formula & space group & method & result \\
\hline
Ni5 P2 & P63cm, no. 185 & DFT (r2SCAN) & mean Bader charge (Ni) 0.15 e; mean Bader charge (P) -0.38 e \\
Cd1 In3 Mg4 & P4/mmm, no. 123 & DFT (r2SCAN) & mean Bader charge (Mg) 1.42 e; mean Bader charge (Cd) -1.52 e; mean Bader charge (In) -1.39 e \\
Hf2VIr3 & R-3m & DFT (r2SCAN) & mean Bader charge (Hf) 1.71 e; mean Bader charge (V) 1.05 e; mean Bader charge (Ir) -1.49 e \\
Cu2 Pt5 Sn1 & Pbam, no. 55 & DFT (r2SCAN) & mean Bader charge (Pt) -0.40 e; mean Bader charge (Cu) 0.43 e; mean Bader charge (Sn) 1.12 e \\
Y2TeO6 & P321 & DFT (r2SCAN) & mean Bader charge (Y) 2.31 e; mean Bader charge (Te) 3.46 e; mean Bader charge (O) -1.35 e \\
Tl2Te2O5 & P21/c & r2SCAN+rVV10 & mean Bader charge (Tl) 0.73 e; mean Bader charge (Te) 2.34 e; mean Bader charge (O) -1.23 e \\
Ca1 Cu3 Ni2 & P6/mmm, no. 191 & DFT (r2SCAN) & mean Bader charge (Ca) 1.37 e; mean Bader charge (Ni) -0.33 e; mean Bader charge (Cu) -0.24 e \\
Ca1 In6 Pd6 & Immm, no. 71 & DFT (r2SCAN) & mean Bader charge (Ca) 1.39 e; mean Bader charge (Pd) -0.59 e; mean Bader charge (In) 0.36 e \\